First-principles data

With r2SCAN on HSE06 geometries, we obtain for Cr on B's site in BN (F-43m) (charge -2, spin 5/2, about Td symmetry, nucleus: Cr with 4 N at 1.88 Å, part of the defect and with the most spin) (remark: not checked against measurements) a ⁵³Cr quadrupolar coupling constant C_Q of 0.00 MHz.
Calculations on Cr on C's site in C (Fd-3m) (charge 0, spin 1, about Td symmetry, nucleus: Cr with 12 C at 1.78 to 2.57 Å, part of the defect and with the most spin) with HSE06 hybrid DFT (remark: not checked against measurements) yield a ⁵³Cr quadrupolar coupling constant C_Q of 0.00 MHz.
Calculations on Cr_{Hf} in ZrHfO4 (Pc, #7) (polar orthorhombic phase, Hf and Zr in alternate (001) planes, charge +1, spin 1/2, about C1 symmetry, nucleus: Cr with 6 O at 1.61 to 2.13 Å, part of the defect and with the most spin) with HSE06 hybrid DFT (remark: not checked against measurements; may be spin-contaminated) yield a ⁵³Cr quadrupolar coupling constant C_Q of -18.7 MHz and a quadrupole asymmetry parameter of 0.70.
Calculations on Cr_{Ga} in GaAs (charge -1, spin 2, about Cs symmetry, nucleus: Cr with 4 As at 2.48 to 2.51 Å, part of the defect and with the most spin) with DD-PBE0 on HSE06 geometries (remark: not checked against measurements; rough, as it's sensitive to the k-mesh) yield a ⁵³Cr quadrupolar coupling constant C_Q of 16.5 MHz.